Simulation summary

Crystal	Functional	Remark	Result
a single Cu adatom at a B step (with a triangular microfacet) of Os(0001)	r2SCAN+rVV10	this method missed its lab check on barriers	terrace migration energy for hopping, upper terrace 0.170 eV; Ed for hopping along the lower side of the step edge 0.504 eV; E_hop for descent over the step (from the upper edge) 0.475 eV; Ehrlich–Schwoebel barrier for hopping (step-descent saddle energy minus terrace saddle energy) 0.345 eV
single Cu adatom at an Ru-substituted B-type step of Cu(111), with every second edge atom replaced by Ru	r2SCAN+rVV10	this method missed its lab check on barriers; the added element's arrangement is assumed	terrace migration energy for hopping, upper terrace 0.061 eV
lone Cu adatom on stepped Mg(0001) at the B step (triangular microfacet)	DFT-PBEsol	the same calculation in r2SCAN+rVV10 missed its lab check on barriers; the adatom is metastable, as it's lower once it enters or rearranges the surface	terrace migration energy for hopping, upper terrace 0.020 eV; Ed for hopping along the lower side of the step edge 0.260 eV; E_hop for descent over the step (from the upper edge) 0.383 eV; Ehrlich–Schwoebel barrier for hopping (step-descent saddle energy minus terrace saddle energy) 0.267 eV; push-out barrier for step descent, from the upper edge 0.001 eV; ΔEES for the exchange mechanism, ETS(descent) − ETS(terrace) -0.115 eV
lone Pd adatom on stepped Ir(111) at the B step (triangular microfacet)	r2SCAN+rVV10	this method missed its lab check on barriers; the program warned about an electronic state	terrace migration energy for hopping, upper terrace 0.214 eV; E_hop for descent over the step (from the upper edge) 0.565 eV; Ehrlich–Schwoebel barrier for hopping (step-descent saddle energy minus terrace saddle energy) 0.317 eV
Al/Nb(110), single adatom at a close-packed step	r2SCAN+rVV10	this method missed its lab check on barriers; the program warned about an electronic state; the slab's magnetism may be an artefact	terrace migration energy for hopping, upper terrace 0.262 eV; E_hop for descent over the step (from the upper edge) 0.975 eV; Ehrlich–Schwoebel barrier for hopping (step-descent saddle energy minus terrace saddle energy) 0.683 eV; push-out barrier for step descent, from the upper edge 0.318 eV; ΔEES for the exchange mechanism, ETS(descent) − ETS(terrace) 0.025 eV
isolated Rh adatom at the A-type step (square microfacet) of Ag(111)	RPBE	the same calculation in r2SCAN+rVV10 missed its lab check on barriers; the adatom is metastable, as it's lower once it enters or rearranges the surface	terrace migration energy for hopping, upper terrace 0.098 eV; Ed for hopping along the lower side of the step edge 0.513 eV; E_hop for descent over the step (from the upper edge) 0.699 eV; Ehrlich–Schwoebel barrier for hopping (step-descent saddle energy minus terrace saddle energy) 0.532 eV; push-out barrier for step descent, from the upper edge 0.080 eV; ΔEES for the exchange mechanism, ETS(descent) − ETS(terrace) -0.087 eV
a single Fe adatom at a close-packed step of Pt(100)	r2SCAN+rVV10	this method missed its lab check on barriers	terrace migration energy for hopping, upper terrace 1.279 eV; Ed for hopping along the lower side of the step edge 0.815 eV; E_hop for descent over the step (from the upper edge) 1.292 eV; Ehrlich–Schwoebel barrier for hopping (step-descent saddle energy minus terrace saddle energy) 0.209 eV; push-out barrier for step descent, from the upper edge 0.736 eV; ΔEES for the exchange mechanism, ETS(descent) − ETS(terrace) -0.347 eV
Au/V(110), single adatom at a close-packed step	DFT-PBEsol	the same calculation in r2SCAN+rVV10 missed its lab check on barriers	terrace migration energy for hopping, upper terrace 0.320 eV; Ed for hopping along the lower side of the step edge 0.320 eV; Ehrlich–Schwoebel barrier for hopping (step-descent saddle energy minus terrace saddle energy) 0.465 eV; ΔEES for the exchange mechanism, ETS(descent) − ETS(terrace) 0.259 eV